Computed values

| formula | case | method | remark | result |
|---|---|---|---|---|
| CO adsorbed on AlN(10-10), with one NH2 on each top Al and one H on each top N | coverage 1.08 per nm², intact | r2SCAN+rVV10 | - | d_min(C_ads···H_surf), nonbonded 2.61 Å; largest change in C-O bond length on adsorption 0.002 Å |
| C₂H₄ on GaN(0001) with 75% of top Ga sites capped by OH and 25% by H₂O | coverage 0.95 per nm², intact | r2SCAN+rVV10 | the slab has an unscreened polarization field; the surface is metastable, as it has a lower form | d_min(C_ads···H_surf), nonbonded 2.36 Å; maximum change in C–C bond length upon adsorption 0.003 Å; largest change in C-H bond length on adsorption 0.001 Å |